Simulation summary

- thermal ABC-type ALD of Mo5Si3 (A = MoI4, B = SiHCl3, C = H2) on Si-terminated Mo5Si3(110), doses: 10 Pa for 2 s then 100 Pa for 10 s then 100 Pa for 10 s, with 5 s purges: a mean-field microkinetic model on rev-vdW-DF2 (worse than guessing on published processes) (remark: this model missed its lab check; growth from the precursor alone may be false; some by-products' volatility is assumed; no growth of Mo5Si3; that may be false, as this functional puts deposition too far uphill) net Mo growth per cycle (100 °C) 0.00 atoms/nm², net Si growth per cycle (100 °C) 0.00 atoms/nm², net Mo growth per cycle (200 °C) 0.00 atoms/nm², net Si growth per cycle (200 °C) 0.00 atoms/nm², net Mo growth per cycle (300 °C) 0.00 atoms/nm², net Si growth per cycle (300 °C) 0.00 atoms/nm²
- thermal ALD of Mo on Mo(111) using CpMo(CO)2(NO) followed by O3, doses: 10 Pa for 2 s then 100 Pa for 10 s, with 5 s purges: a mean-field microkinetic model on optB88-vdW//rev-vdW-DF2 (worse than guessing on published processes) (remark: this model missed its lab check; the growth of metal is probably false, as such processes give oxides; the precursor already loosens a ligand as it lands; the model has no sink for the precursor's carbon, so any that stays limits growth; saturation is unsure, as dense layers rebuild the surface; self-limited growth) net Mo growth per cycle (400 °C) 6.5 atoms/nm²
- thermal ALD of MoSi2 on Mo/Si-terminated tetragonal MoSi2(110) from MoH2Cp2, then SiH3Cl, doses: 10 Pa for 2 s then 100 Pa for 10 s, with 5 s purges: a mean-field microkinetic model on rev-vdW-DF2 (worse than guessing on published processes) (remark: this model missed its lab check; the precursor already loosens a ligand as it lands; the model has no sink for the precursor's carbon, so any that stays limits growth; no growth of MoSi2, with solid SiC favoured; that may be false, as this functional puts deposition too far uphill) net Mo growth per cycle (100 °C) 0.00 atoms/nm², net Si growth per cycle (100 °C) 0.00 atoms/nm², net Mo growth per cycle (200 °C) 0.00 atoms/nm², net Si growth per cycle (200 °C) 0.00 atoms/nm²
- thermal ALD of Mo2N on Mo/N-terminated β-Mo2N(001) from Mo((CH3)3CN)2(N(CH3)2)2, then NH3, then H2, doses: 10 Pa for 2 s then 100 Pa for 10 s then 100 Pa for 10 s, with 5 s purges: a mean-field microkinetic model on r2SCAN+rVV10//rev-vdW-DF2 (worse than guessing on published processes) (remark: this model missed its lab check; the model lacks some of a nitride's states, so a lack of growth may be false; the model has no sink for the precursor's carbon, so any that stays limits growth; saturation is unsure, as dense layers rebuild the surface; no growth of Mo2N; that may be false, as this functional puts deposition too far uphill) net Mo growth per cycle (100 °C) 0.00 atoms/nm², net N growth per cycle (100 °C) 0.00 atoms/nm², net Mo growth per cycle (300 °C) 0.038 atoms/nm², net N growth per cycle (300 °C) 0.038 atoms/nm²